Calculated properties

[vdW-DF2] atomic H adsorbed on Ir(111), with a quarter layer of O in fcc hollows (2×2), adsorbate density 0.98 nm^-2: shortest bond from adsorbate H to surface Ir = 1.61 Å